Computed values

formula  space group  method  result
monoclinic C₄H₃N₃O₄  P2₁/c  r2SCAN+rVV10  conduction-band effective mass at 3° from the a axis 6.0 m_e; electron effective mass along the b axis 9.2 m_e; electron effective mass at 3° from c* 36 m_e
rhombohedral SrTlSeBr  R3m  r2SCAN+rVV10  electron effective mass in the ab plane 0.40 m_e; electron effective mass along c 0.50 m_e
monoclinic Ti₂In₃FeO₁₀  P2₁  r2SCAN+U  out-of-plane (⊥ ab) electron effective mass m* 0.34 m_e; electron effective mass along the b axis 0.44 m_e; conduction-band effective mass along a 0.47 m_e
monoclinic TiMgSiO₅  Cc  r²SCAN  electron effective mass at 10° from the c axis 1.4 m_e; me* at 10° from the (100) plane normal 8.0 m_e; electron effective mass along the b axis 9.4 m_e
Ag4SCl2  P21/m  r2SCAN+rVV10  conduction-band effective mass along a 0.31 m_e; electron effective mass along the b axis 0.47 m_e; out-of-plane (⊥ ab) electron effective mass m* 0.86 m_e
hexagonal CdKSeF  P6₃mc  r2SCAN+rVV10  electron effective mass in the ab plane 0.18 m_e; electron effective mass along c 0.62 m_e
monoclinic YDy₂Rb₃S₆  C2/m  r2SCAN+rVV10  conduction-band effective mass along a 0.49 m_e; electron effective mass along the b axis 0.49 m_e; out-of-plane (⊥ ab) electron effective mass m* 0.67 m_e
monoclinic Bi₂Se₃O₉  P2₁/c  r²SCAN  electron effective mass along the b axis 0.84 m_e; me* (⊥ bc) 2.7 m_e; electron effective mass along c 6.7 m_e
NaCN2H  Pbcm  r²SCAN  conduction-band effective mass along a 0.59 m_e; electron effective mass along c 0.62 m_e; electron effective mass along the b axis 1.1 m_e
orthorhombic CdCs₂Cl₃F  Immm  r2SCAN+rVV10  electron effective mass along the b axis 0.42 m_e; electron effective mass along c 0.55 m_e; conduction-band effective mass along a 0.56 m_e
trigonal AlGaTeS  P3m1  r2SCAN+rVV10  electron effective mass in the ab plane 0.47 m_e; electron effective mass along c 0.79 m_e
CsScP2S7  C2  r2SCAN+rVV10  me* (⊥ bc) 0.52 m_e; electron effective mass along the b axis 0.75 m_e; electron effective mass along c 7.7 m_e
kesterite ZnAg₂GeSe₄  -  r²SCAN  electron effective mass in the ab plane 0.11 m_e; electron effective mass along c 0.098 m_e
Bi2CoGaO6  Cm  r2SCAN+U  electron effective mass at 6° from c* 1.2 m_e; electron effective mass along the b axis 1.4 m_e; conduction-band effective mass at 6° from the a axis 2.3 m_e
orthorhombic MnNaKO₂  Cccm  r2SCAN+U  electron effective mass along c 0.41 m_e; electron effective mass along the b axis 0.42 m_e; conduction-band effective mass along a 0.44 m_e
LiAl(SeO4)2  C2/m  r²SCAN  electron effective mass along the b axis 0.42 m_e; conduction-band effective mass at 19° from the a axis 0.74 m_e; electron effective mass at 19° from c* 0.85 m_e
monoclinic CrGaF₄  C2/c  r2SCAN+U  electron effective mass along c 1.3 m_e; electron effective mass along the b axis 1.4 m_e
monoclinic ErS₂  P2₁/c  r²SCAN  electron effective mass along c 0.31 m_e; electron effective mass along the b axis 0.32 m_e; conduction-band effective mass along a 0.55 m_e
monoclinic C₁₃H₁₉ClO₄  P2₁  r2SCAN+rVV10  electron effective mass along the b axis 2.2 m_e; conduction-band effective mass along a 4.9 m_e
Y2Ti2O7  C2/m  r²SCAN  conduction-band effective mass at 30° from the a axis 4.9 m_e; electron effective mass at 30° from c* 10 m_e; electron effective mass along the b axis 14 m_e
monoclinic C₁₀H₁₄NO₅P  P2₁  r2SCAN+rVV10  conduction-band effective mass along a 1.1 m_e; electron effective mass along the b axis 1.2 m_e
rhombohedral Al₈Zn₃CdS₁₆  R3m  r²SCAN  electron effective mass in the ab plane 0.45 m_e; electron effective mass along c 0.48 m_e
triclinic Cr₂CoRbO₈  P1̄  r2SCAN+U  electron effective mass at 3° from [11̄0] 1.4 m_e; electron effective mass at 3° from [110] 8.5 m_e; electron effective mass at 4° from c* 31 m_e
Na2Nb2(P2O7)3  P63/m  r²SCAN  electron effective mass in the ab plane 2.1 m_e; electron effective mass along c 3.2 m_e